First-principles data

orthorhombic Ag1 Br5 Ca1 K2 (space group Cmc2₁); r2SCAN+rVV10; electron band mass 0.37 m_0
orthorhombic As1 Li1 Mo2 O9 (space group Pmmn); r²SCAN; electron band mass 2.10 m_0
rhombohedral Br8 Ca3 Cd1 (space group R3̄m); r2SCAN+rVV10; electron band mass 0.63 m_0
ZnScInSe3 (space group Cmcm); r2SCAN+rVV10; electron band mass 1.00 m_0
monoclinic O8 P2 Ra1 Zr1 (space group C2/m); r²SCAN; electron band mass 2.00 m_0
rhombohedral Dy1 Li1 S2 (space group R3̄m); r²SCAN; electron band mass 0.47 m_0
trigonal Ca3 S1 Te2 (space group P3̄m1); r2SCAN+rVV10; electron band mass 0.39 m_0
monoclinic Bi1 Na3 Np2 Se6 (space group C2/m); r2SCAN+rVV10; electron band mass 1.50 m_0
orthorhombic K2 Na1 S4 V1 (space group Pmn2₁); r2SCAN+rVV10; electron band mass 2.00 m_0
orthorhombic GdFeO₃; r2SCAN+U; electron band mass 5.20 m_0
monoclinic As1 La2 Li1 O6 (space group C2/m); r²SCAN; electron band mass 0.82 m_0
tetragonal Eu1 K1 Na1 Nb1 O5 (space group P4/nmm); r²SCAN; electron band mass 13.00 m_0
CsAsSe3 (space group P21); r2SCAN+rVV10; electron band mass 0.66 m_0
BaEr2Te4 (space group Pnma); r2SCAN+rVV10; electron band mass 0.41 m_0
monoclinic C₆H₂PO₂F₅ (space group P2₁); r2SCAN+rVV10; electron band mass 5.90 m_0
rhombohedral At1 Ca2 Sb1 (space group R3̄m); r2SCAN+rVV10; electron band mass 0.43 m_0